When orthorhombic MgRh$_{3}$Ge$_{2}$ (Pnma) is calculated with DFT (r2SCAN), the atomic volume is 15.0 Å^3/atom.